{"formula": "monoclinic Zr4Co4AlGa", "sg": "C2/m, no. 12", "xc": "BEEF-vdW", "density of states within about 0.4 eV of the Fermi energy [states/eV per atom]": 0.950}
{"formula": "trigonal Ti6O", "sg": "P-31c, no. 163", "case": "C_O defect, 1 in 6", "xc": "HSE", "density of states within about 0.4 eV of the Fermi energy [states/eV per atom]": 0.423}
{"formula": "A15 triniobium aluminide", "sg": "Pm-3n, no. 223", "case": "Pb_Nb defect, 1 in 24", "xc": "HSE", "density of states within about 0.4 eV of the Fermi energy [states/eV per atom]": 0.736}
{"formula": "monoclinic In2B2As3Sb", "sg": "Cm, no. 8", "xc": "N12", "density of states within about 0.4 eV of the Fermi energy [states/eV per atom]": 0.170}